Calculated properties

With PET-MAD-S 1.6 (machine-learned potential), we obtain for HgZn3S3Te (space group #160) (+0.8% biaxial strain parallel to (0001)) an atomic volume of 23 Å^3/atom.
Calculations on BaAg2Ga3 (space group #191) with GGA-PBEsol yield an atomic volume of 21 Å^3/atom.
Calculations on thortveitite-type Sc2Ge2O7 (space group #12) (at 6 gigapascals) with CHGNet 0.3.0+D3(BJ) (machine-learned potential) yield an atomic volume of 12 Å^3/atom.
With PET-OMat-S (machine-learned potential), we obtain for BaMgAu2Zn (space group #22) (ordered, space group I-4m2) an atomic volume of 25 Å^3/atom.